* tetragonal URh2Ge2 in P4/nmm: r2SCAN+SOC (remark: not the ground state) net magnetic moment 0.49 μB per atom
* tetragonal Co8Ga (001) in I4/mmm, 7.0 Å film: GGA-PBEsol net magnetic moment 1.41 μB per atom
* Fe2Co2Pd in I4/mmm, (101) surface, 10.9 Å film: r²SCAN net magnetic moment 1.99 μB per atom
* AuFeF6 in P-1: HSE06 net magnetic moment 0.62 μB per atom
* tetragonal MgCo4Ge6 (100) in I-42m, 9.1 Å film: r²SCAN net magnetic moment 0.19 μB per atom
* CoNi3 in R-3m, (11-20) surface, 7.3 Å film: HSE06 net magnetic moment 1.12 μB per atom
* rhombohedral ZnRhF6 in R-3: HSE06 net magnetic moment 0.12 μB per atom
* triclinic Mn2FePtNi4 in P-1: GGA-PBEsol net magnetic moment 1.26 μB per atom
* monoclinic Cs4IrS4 in C2/m: HSEsol (remark: not the ground state) net magnetic moment 0.33 μB per atom
* orthorhombic LuCoH3 (100) in Cmcm, 3.5 Å film: r²SCAN net magnetic moment 0.20 μB per atom
* cubic SmRh in Pm-3m: HSE06 net magnetic moment 2.94 μB per atom
* monoclinic Ti2MnTe6 in C2/m, ultrathin sheet, 2 layers: LDA net magnetic moment 0.34 μB per atom
* Hf2VZn in P4/mmm, (110) surface, 6.9 Å film: GGA-PBEsol (remark: doubtful) net magnetic moment 0.24 μB per atom
* tetragonal CoNi3Cu2 in P4mm: GAM net magnetic moment 0.58 μB per atom
* ThCrS3 in Pnma, (100) surface, 14.2 Å film: GGA-PBEsol (remark: not the ground state) net magnetic moment 0.60 μB per atom
* L12 VPd3 (111), 11.1 Å film: LDA net magnetic moment 0.26 μB per atom
* L12 MnPt3 (311) in Pm-3m, 7.0 Å film: GGA-PBEsol net magnetic moment 1.09 μB per atom
* FePtCu3 in Cm: GGA-PBEsol net magnetic moment 0.58 μB per atom
* FeB4 in P63/mmc: HSE06 net magnetic moment 0.39 μB per atom
* monoclinic Fe2IrRh6 (001) in C2/m, 12.9 Å film: HSE06 net magnetic moment 1.06 μB per atom
* tetragonal Mn2FeCo (100) in I-4m2, 6.9 Å film: GGA-PBEsol (remark: doubtful) net magnetic moment 1.42 μB per atom
* cubic Mn12Ge2SnSi in Fm-3: HSE06 net magnetic moment 2.94 μB per atom
* rhombohedral Rh2Ni3 (10-11) in R-3m, 4.5 Å film: GGA-PBEsol (remark: doubtful) net magnetic moment 0.57 μB per atom
* cubic TiW2Mn (110) in F-43m, 6.5 Å film: rMS-RPBEl net magnetic moment 0.36 μB per atom
* MgFeRhPt in F-43m, (110) surface, 4.3 Å film: GGA-PBEsol net magnetic moment 1.02 μB per atom
* hexagonal Ni7Cu2 (10-10) in P-62m, 5.9 Å film: GGA-PBEsol net magnetic moment 0.47 μB per atom
* monoclinic MnCo4Ni8 (100) in C2/m, 7.8 Å film: r²SCAN net magnetic moment 1.36 μB per atom
* orthorhombic FePd3Cu (001) in Cmcm, 5.8 Å film: GGA-PBEsol net magnetic moment 0.86 μB per atom
* Hf2FeCo4Ni2 in C2: GGA-PBEsol net magnetic moment 0.58 μB per atom
* FeCo2Pt5Ni2 in P4/mmm, (110) surface, 5.7 Å film: r²SCAN net magnetic moment 1.18 μB per atom
* orthorhombic Nd2Cu2Cd in Cmmm: WC net magnetic moment 1.56 μB per atom
* tetragonal RbK2OsO4 (100) in I-4m2, 6.3 Å film: r2SCAN+rVV10 net magnetic moment 0.12 μB per atom